DFT results

When WSSe [P-3m1, #164] is calculated with DFT (LDA), the atomic volume is 18 A^3/atom.

When a nanosheet of Bi<sub>6</sub>TeS<sub>5</sub>Se<sub>3</sub> is calculated with r2SCAN+D3(BJ), the calculated band-gap energy is 1.3 eV.

When CaBe<sub>2</sub>AsP [C2/m, #12] is calculated with DFT-PBE, the average distance between P and its 4 nearest neighbours is 2.251 Å and the average distance between As and its 4 nearest neighbours is 2.324 Å.

When the (100) surface of IrCoNiSi6 [I4mm] (7.7 Å film) is calculated with DFT-r2SCAN (remark: doubtful: it includes the strain energy of another functional's geometry), the surface energy per unit area is 1.5 J m-2.